First-principles data

Ta3W4 [No. 160] by rSCAN (remark: doubtful: it includes the strain energy of another functional's geometry) -> formation energy per atom -0.1 eV per atom
MgPb2S2Se [I4mm] by LDA -> CBM effective mass 0.26 m0
Nb2P [No. 62] by r²SCAN -> formation energy per atom -0.9 eV per atom
AuCdAlTe3 [Cm] by MVS (remark: doubtful) -> hole conductivity effective mass (directional harmonic mean) 0.320 m0
Hf3Ga2 [No. 127], biaxially strained by +2% in the (001) plane by GGA-PBEsol -> density of electronic states g(E) within roughly 0.2 eV on either side of the Fermi level 0.959 states/eV per atom, mean in-plane normal stress in the tension-positive convention 1.118 GPa
Y2CS [No. 166] by HSE -> theoretical direct band gap 0.764 eV
Bi2Te3 [P21/m] by GGA-PBEsol -> absorption edge at α = 10 μm⁻¹ 1.061 eV, power reflection coefficient at 589 nm 66.94 %, imaginary part of the refractive index at 589 nm 4.876, n at 193 nm 1.509, imaginary part of the refractive index at 193 nm 1.569; vs observed: Bi2Te3 (R-3m): refractive index = 9.2
Sc2Cr2CSi2 [No. 12], pressurized to 8 GPa by GGA-PBEsol -> theoretical bandgap energy 0.0 eV
AlSnO3 [P-31m] by r²SCAN -> Debye temperature from elastic constants 453.1 K
C4H8N2O2Se [No. 2], pressurized to 1.5 GPa by r²SCAN+D3(BJ)-ATM -> hole conductivity effective mass (directional harmonic mean) 2.954 m0
InSc2Al4N7 [R3m] by r²SCAN -> mean atomic volume 12 Å^3/atom
Co2AuCuSn4 [No. 164] by SG4 -> mean atomic volume 18 Å^3/atom
Rb2AgNbO4 [No. 121] by r²SCAN -> theoretical direct band gap 2.451 eV
Cs2PdHgBr6 [No. 139] by GGA-PBEsol -> mean atomic volume 33 Å^3/atom
Pb4GeSe5 [No. 79] by optB88-vdW (remark: doubtful: it includes the strain energy of another functional's geometry) -> formation energy per atom -0.5 eV per atom
Na2CdBr4 [No. 65], uniaxially strained by -2.25% along [001], zero transverse strain by LDA (remark: doubtful) -> hole conductivity effective mass (directional harmonic mean) 1.525 m0
GaAlSe3 [No. 36], biaxially strained by +2.4% in the (010) plane by LMBJ -> theoretical bandgap energy 2.3 eV
Sn2TiSe5S [No. 8] by HSE06+D3(BJ) -> theoretical direct band gap 1.169 eV
Sc5SeTe4 [No. 166] by MS-PBEl -> theoretical bandgap energy 0.0 eV
zincblende SiSn by GLLB-SC (remark: doubtful) -> CBM effective mass 0.14 m0
Cd5SnSTeSe4 [No. 8] by EV93 -> density of electronic states g(E) within roughly 0.4 eV on either side of the Fermi level 0.090 states/eV per atom
NbW [No. 38], uniaxial [001] strain of -1.6% by MACE-MPA-0 (machine-learned potential) -> E_strained − E_unstrained 2.527 meV per atom, longitudinal stress in uniaxial tension (+) or compression (−) -2.932 GPa
HfRuI6 [No. 162] by r²SCAN+rVV10 (remark: doubtful: two programs disagree under rev-vdW-DF2) -> a 7.156 Å
Pb2MnWO6 [P21/c] by HSE (remark: not the ground state) -> net magnetic moment μ 0.5 μ_B/atom